Simulation summary

According to r2SCAN+rVV10 with HSE06 band edges, an arsenic dopant on a selenium site (AsSe) in cristobalite-like germanium(IV) selenide [I$\bar{4}$2d] (remark: this method missed its lab check on levels) has a zero-phonon energy for hole capture at a centre of charge -1 of 1.27 eV, an E$_{rel}$ (h⁺ capture at q = -1) of 0.24 eV, an avg. phonon energy (h⁺ capture at q = -1) of 29 meV, a lower bound on the HR factor for hole capture at charge -1 of 8.1, a classical energy barrier for hole capture by multiphonon emission at charge -1 of 1.12 eV and an emission bandwidth at room temperature for hole capture by a center of charge -1 of 0.27 eV.
According to r2SCAN+rVV10//rev-vdW-DF2, TaF$_2$ surface species on an Al$_3$Ta(110) slab with aluminum termination (remark: the same calculation in rev-vdW-DF2 missed its lab check) has a formation energy, ΔE$_{form}$, using solid Ta, HF gas and H$_2$ gas as references of -2.21 eV.
At the r2SCAN on r2SCAN+rVV10 geometries level, a surface Ti atom (bonded to 4 Si, and to O of the adsorbate; 0.2 Å above the adsorbate-free surface's top heavy atom) beside reacted O3 (split into 3 × O (on Si and Ti)) on bare TiSi$_2$ (001) substrate (C54 phase) (coverage 0.64 × 10¹⁴ cm⁻²) (remark: the thin slab distorts; the surface is metastable, as it has a lower form; other products may be lower) shows a ground-state q$_{Bader}$(Ti) of 1.49 e and a Bader atomic charge q(Ti) in the core-hole final state, hole charge counted of 1.09 e.
According to HSE06 on r2SCAN geometries, an O atom (bonded to 4 In; 3.58 Å from the defect) at an O vacancy holding one H (charge -1; as H on metal; the missing O was bonded to 4 In; nearest metals In at 1.9 Å, In at 2.1 Å, In at 2.3 Å, In at 2.6 Å and Zn at 3.1 Å) in a-In-Zn-O (cation ratio In:Zn = 1:1) (remark: such values missed their lab check; a learned potential made the glass; it may ionize in a larger cell; metals trap two of the electrons, and in HSE06 such forms are almost never as stable as charge +1) has a ¹⁷O C_Q of 3.45 MHz.
At the DD-PBE0 on HSE06 geometries level, a carbon–silicon divacancy (VC–VSi) in 4H-carborundum [P6$_3$mc] (4H polytype, charge -1, spin 1/2, on the quasi-cubic site of C and the quasi-cubic site of Si, about Cs symmetry, nucleus: Si with 4 C at 1.80 to 1.92 Å, 4.84 Å from the atom with the most spin, mean of 2 alike) shows a spin density integrated over the atom's Voronoi cell of 0.005 electrons.
According to transition-state theory on HSE06-D3(BJ)//r2SCAN+rVV10, the reaction GeCl4(g) → GeCl3* + Cl* (dissociative adsorption) at neighbouring atoms of two dimers in one row (bare Ge and bare Ge) on otherwise H-covered Si(001)-2×1 (2.36 nm² cell) (remark: r2SCAN+rVV10 missed its lab check on barriers; a lower path may exist) has a log k (base 10, s⁻¹) referenced to the adsorbed state, T = 800 °C of 11.4 and a log k (base 10, s⁻¹) referenced to the adsorbed state, T = 1000 °C of 11.6.
According to DFT-r2SCAN, an O atom (bonded to 2 Ga and 1 Zn; 2.91 Å from the defect) at an O vacancy holding two H (charge +2; as one H on metal and a hydroxyl; the missing O was bonded to 3 Ga; nearest metals Ga at 1.8 Å, Ga at 2.4 Å, Ga at 2.8 Å, Ga at 2.9 Å and Ga at 3.1 Å) in amorphous indium gallium zinc oxide with an atomic ratio of In:Ga:Zn = 1:4:1 (remark: not checked against measurements; a learned potential made the glass; without the cell's charged background, about 0.2 eV higher per unit of positive charge; with the core hole its sign may differ) has a ΔE$_B$(O 1s, initial state) with respect to the pristine-film O average of 0.01 eV and an O 1s binding energy shift in the initial-state approximation, relative to the same atom without the defect of -0.16 eV.
At the transition-state theory on r2SCAN+rVV10 level, MoO2Cl2 adsorbed on a full inhibitor layer of butanethiol (bound by BuSH + OH* → C4H9S* + H2O; 4.1 per nm²), less one molecule per cell, on amorphous WO$_3$, OH coverage 4.1 nm⁻² (native WOx model) (1.46 nm² of surface per supercell) (remark: not checked against measurements; one patch of a glass that a learned potential made; with estimated vibrations) shows an Arrhenius activation energy for molecular desorption (400 °C) of 0.84 eV, a log10(A$_{des}$ / s⁻¹) for molecular desorption at 400 °C of 18.0, a log10 k$_{des}$ (k$_{des}$ in s⁻¹) for desorption of the intact molecule at 250 °C of 9.9, a log10 k$_{des}$ (k$_{des}$ in s⁻¹) for desorption of the intact molecule at 400 °C of 11.7 and a log10 k$_{des}$ (k$_{des}$ in s⁻¹) for desorption of the intact molecule at 550 °C of 12.8.
At the DD-PBE0 on HSE06 geometries level, interstitial F next to interstitial F in InGaZnO4 [P2/m] (Ga and Zn ordered in rows, charge -1, spin 1/2, about Cs symmetry, nucleus: In with 6 O at 2.15 to 2.24 Å, 4.58 Å from the atom with the most spin, mean of 2 alike) (remark: this charge is never the stable one; the isotropic part lacks core polarization) shows an A$_{iso}$(¹¹⁵In) of -10.7 MHz and an axial component of the ¹¹⁵In hyperfine tensor, (A∥ − a$_{iso}$)/2 of 1.76 MHz.
According to DFT-r2SCAN, an O atom (bonded to 1 In, 1 Ga and 2 Zn; 3.97 Å from the defect) at an O vacancy holding one H (charge +1; as H on metal; the missing O was bonded to 1 In, 1 Ga and 1 Zn; nearest metals Ga at 1.7 Å, Zn at 1.9 Å, In at 2.9 Å, Zn at 3.5 Å and Ga at 3.5 Å) in amorphous indium gallium zinc oxide with an atomic ratio of In:Ga:Zn = 1:2:1 (remark: such values missed their lab check; a learned potential made the glass; includes a lasting rearrangement of the glass) has a ¹⁷O C_Q of 2.61 MHz and a η (EFG) of 0.27.
According to r2SCAN+rVV10, a C atom (in a molecule with no bond to the surface; bonded to 3 H and Si; one of 2 alike) of intact adsorbed SiMe2(NMe2)2 on amorphous SiO2 with 4.1 OH per nm² (coverage 0.69 per nm²) (remark: one small patch, and a learned potential made the glass; the surface is metastable, as it has a lower form) has a bond length d(C-H) of 1.09 Å, a bond length d(C-Si) of 1.86 Å and a Δz above the uppermost heavy atom of the adsorbate-free surface of 2.4 Å.
At the RPBE//rev-vdW-DF2 level, Ti(N(CH3)2)2 adsorbed on Al-terminated γ-TiAl(110) (remark: the same calculation in rev-vdW-DF2 missed its lab check; may include the slab's own magnetism) shows an E$_{form}$ using solid Ti and CH$_4$, NH$_3$ and H$_2$ gases as references of 3.06 eV.